Computed values

* In5AlP4Sb2 in P3m1, no. 156, As replacing Sb (site 1 of 2), 1/6 substitution: r2SCAN+D3(BJ)-ATM (remark: doubtful: it includes the strain energy of another functional's geometry) substitution energy -0.67 eV
* Pt2Ge in I4/mmm, no. 139, Al replacing Ge, 1/8 substitution: PBEsol substitution energy -1.10 eV
* SrTa4O11 in P6_322, no. 182, Ag replacing Ta (site 1 of 2), 1/8 substitution: HSE06 substitution energy 14.91 eV
* Ca2Nb2O7 in Fd-3m, no. 227, Rh replacing Nb, 1/8 substitution: PBEsol substitution energy 8.00 eV
* Ba2Rh3IrSn4 in P-4m2, no. 115, Sb replacing Sn (site 2 of 3), 1/16 substitution: LDA (remark: doubtful: it includes the strain energy of another functional's geometry) substitution energy -0.16 eV
* In4Ga2P5As in Cm, no. 8, Ge replacing P (site 2 of 5), 1/15 substitution: r2SCAN+D3(BJ) substitution energy 1.76 eV
* infinite-layer LaNiO2, Ag replacing Ni, 1/8 substitution: BEEF-vdW (remark: doubtful: it includes the strain energy of another functional's geometry) substitution energy 1.19 eV
* δ′-NbN, Re replacing Nb, 1/18 substitution: PBEsol substitution energy 3.79 eV